1. C₁₂H₁₂BN₈Tl (space group P1̄), (001) face, H (out of NH) termination above a half-occupied layer of C₂H₂, C, H, N (out of NH) and Tl, from the bulk band edges: r²SCAN+rVV10 IP 5.49 eV
2. Ba₂Sc₂O₅ (space group C2/c), (101̄) face, Ba termination above 2 O, from the bulk band edges: r²SCAN IP 3.68 eV
3. Rb3Ti2Cl9 (space group Cmc21), (021) surface, ending in Rb over Cl, from the bulk band edges: r²SCAN+U+rVV10 IP 5.14 eV
4. ordered CdTe₀.₂₅Se₀.₇₅ (space group Pmm2), (010) face, CdSe termination above CdSe and CdSe, from the bulk band edges: HSE06 IP 5.92 eV
5. CaMgMnF₆ (space group P3̄1c), (101̄1) face, F (out of MgF) termination above F, Mn and MgF, from the bulk band edges: HSE06 IP 7.68 eV
6. Ba₂Re₆S₁₁ (space group R3̄c), (011̄2) face, a half-occupied layer of S termination above BaS, from the bulk band edges: HSE06 IP 4.83 eV
7. Ca₅(BO₃)₃F (space group Cm), (111̄) face, Ca₂OF termination above O, from the bulk band edges: r²SCAN IP 5.21 eV
8. Ba₃Se₄I₂ (space group C2/c), (110) face, I termination above Se, from the bulk band edges: r²SCAN+rVV10 IP 5.51 eV
9. Y₂MgMnO₆ (space group C2/m), (311̄) face, 2 O termination above O, from the bulk band edges: r²SCAN+U IP 6.81 eV
10. AgInSeS (space group Cc), (111̄) face, Se termination above In, from the bulk band edges: r²SCAN+rVV10 IP 5.71 eV
11. Sr2CuGaO3S (space group P4/nmm), (101) surface, ending in O over Ga, from the bulk band edges: r²SCAN IP 3.94 eV
12. ordered ZnGe₀.₅Si₀.₅N₂ (space group I4̄), (110) face, N termination above ZnGe, from the bulk band edges: HSE06 IP 6.98 eV
13. pyrochlore Nd₂Pt₂O₇, (331) face, O termination above 2 Pt (out of NdPt₃), O and O, from the bulk band edges: r²SCAN (remark: 4f levels left out) IP 5.60 eV
14. cubic antiperovskite Ca₃SiO, (110) face, a half-occupied layer of Ca termination above CaSiO, from the bulk band edges: r²SCAN (remark: The ionisation energy lies outside the usual range, so it may be wrong) IP 1.58 eV
15. ordered Hf₀.₇₅Ti₀.₂₅O₂ (space group I4̄2m), (101) face, O termination above Hf, from the bulk band edges: HSE06 IP 7.05 eV
16. RhTe₆Br₃ (space group R3̄c), (022̄1) face, 2 Te termination above Te, from the bulk band edges: r²SCAN+rVV10 IP 6.01 eV